Simulation summary

[r2SCAN] Ag2Au5Ge2 (P-1): Re(ε) at 633 nm = -15, dielectric loss factor ε″ at 633 nm wavelength = 23
[r2SCAN] MgTi3 (P-6m2): Re(ε) at 633 nm = -4.5, dielectric loss factor ε″ at 633 nm wavelength = 19
[r2SCAN] YZn4Ga2 (Cmmm): Re(ε) at 633 nm = -1.3, dielectric loss factor ε″ at 633 nm wavelength = 32
[r2SCAN] Au2MnSn (P4/mmm): Re(ε) at 633 nm = -16, dielectric loss factor ε″ at 633 nm wavelength = 26
[r2SCAN] TlCu6S4 (I4/mmm): Re(ε) at 633 nm = 10, dielectric loss factor ε″ at 633 nm wavelength = 4.8
[r2SCAN] Zn5Al3 (R-3m): Re(ε) at 633 nm = -24, dielectric loss factor ε″ at 633 nm wavelength = 18
[r2SCAN] CaLa3Rh (Pm-3m): Re(ε) at 633 nm = -4.3, dielectric loss factor ε″ at 633 nm wavelength = 14
[r2SCAN] PtAgBi (F-43m): Re(ε) at 633 nm = -3.3, dielectric loss factor ε″ at 633 nm wavelength = 9.4
[r2SCAN] SrMgCu (P-62m): Re(ε) at 633 nm = -11, dielectric loss factor ε″ at 633 nm wavelength = 8.5
[r2SCAN] WPd8 (I4/mmm): Re(ε) at 633 nm = -9.8, dielectric loss factor ε″ at 633 nm wavelength = 37
[r2SCAN] Y2PdPt (P4/mmm): Re(ε) at 633 nm = -4.4, dielectric loss factor ε″ at 633 nm wavelength = 8.5
[r2SCAN] MgAg5Ga (P4/mmm): Re(ε) at 633 nm = -21, dielectric loss factor ε″ at 633 nm wavelength = 8.2